Computed values

1. single Cu impurity on a subsurface Ni site 2.0 Å deep in ferromagnetic Ni(111): RPBE on rescaled rev-vdW-DF2 geometries (remark: the same calculation in rev-vdW-DF2 missed its lab check on pure metals) ΔE for host + Cu(s) → host with Cu replacing one Ni + Ni(s, ferromagnetic) 0.16 eV, ΔE<sub>seg</sub> (this site minus the equivalent site at 4.0 Å depth) -0.04 eV
2. TiN(100), initially unterminated, after 2.8 N/nm² were exchanged for 3 F each, removal of one surface atom as NF3(g), surface area of 0.71 nm² per cell: RPBE//r2SCAN+rVV10 (remark: not checked against measurements; a rebuilt layer, which a real surface needn't reach; an upper bound) lowest-energy removal cost among the sites examined, any ligands taken off the surface 15.84 eV